{"formula": "Ba4SrAu2O8", "sg": "I4/mmm", "xc": "HSE06 hybrid DFT", "remark": "doubtful: the cell and its end members may not have kept one structure", "energy relative to the composition-weighted average of Ba5Au2O8 and Sr5Au2O8 in their I4/mmm forms [meV atom⁻¹]": 32.91}